Calculated properties

Ti$_{2}$PdZn (F$\bar{4}$3m), Sc substitutional on Ti (next to 4 Pd and 4 Ti), substituted fraction x = 1/16 by r2SCAN => density of states within about 0.4 eV of the Fermi energy 0.735 states/eV per atom, spin polarization near E$_{F}$ 53.90 %, total spin magnetic moment of the cell 17.91 μB, largest atomic spin magnetic moment 1.291 μB
perovskite lanthanum titanium trioxide (Pnma), Sn substitutional on Ti, substituted fraction x = 1/8 by PBEsol (remark: doubtful: the cells may be in different spin or electronic states, so their differences needn't come from the stated change) => density of states within about 0.4 eV of the Fermi energy 0.508 states/eV per atom
Ti$_{5}$Mo$_{2}$C$_{7}$ (R$\bar{3}$m), vanadium substitutional on Ti (site 1 of 3), 6.67% V-doped by r²SCAN+SOC => density of states within about 0.4 eV of the Fermi energy 0.265 states/eV per atom
TaW$_{2}$S$_{6}$ (Cm), P substitutional on S (site 1 of 6), substituted fraction x = 1/30 by LDA (remark: doubtful: the average over energy may be far from the value at the Fermi level itself, and can even change the other way) => density of states within about 0.4 eV of the Fermi energy 0.345 states/eV per atom
ordered In$_{0.5}$Al$_{0.5}$P$_{0.5}$Sb$_{0.5}$ (P2$_{1}$/m), neutral antisite In on the Al sublattice, 32-atom supercell by HSE06 => density of states within about 0.4 eV of the Fermi energy 0.227 states/eV per atom
MoRuCoAl$_{9}$ (R3) by r²SCAN+rVV10 (remark: doubtful: the run may have ended in a false, metastable or unconverged electronic or spin state) => density of states within about 0.4 eV of the Fermi energy 0.314 states/eV per atom, spin polarization near E$_{F}$ -39.89 %
Nb$_{6}$PdGa (Pm$\bar{3}$), Si substitutional on Ga, substituted fraction x = 1/4 by BEEF-vdW => density of states within about 0.4 eV of the Fermi energy 1.231 states/eV per atom
Ca$_{2}$Cu$_{3}$Al (P6$_{3}$/mmc) by r²SCAN+D4 => density of states within about 0.4 eV of the Fermi energy 0.450 states/eV per atom
MoNi$_{9}$Ga$_{2}$ (P4/mmm) by HSE06 => density of states within about 0.4 eV of the Fermi energy 0.346 states/eV per atom
TaN (P-62m), K substituting for Ta (6-fold site), 1 in 18 by HSE06 => density of states within about 0.4 eV of the Fermi energy 0.145 states/eV per atom
yttrium hexaboride (Pm$\bar{3}$m) by HISS+SOC => density of states within about 0.4 eV of the Fermi energy 0.108 states/eV per atom
ZrTiMoCu (F$\bar{4}$3m), neutral antisite Cu on the Zr sublattice, 32-atom supercell by r2SCAN => density of states within about 0.4 eV of the Fermi energy 0.743 states/eV per atom